Computed values

Cu15Pd2Y2 (R-3m) | r2SCAN meta-GGA | reflectivity at 450 nm 61 % | reflectivity at 550 nm 59 % | reflectivity at 633 nm 59 % | reflectivity at 650 nm 60 %